Computed values

Within SevenNet-l3i5 (machine-learned potential), CrIr₄ (I4/m) is found to have a mean atomic volume of 14.0 Å³/atom.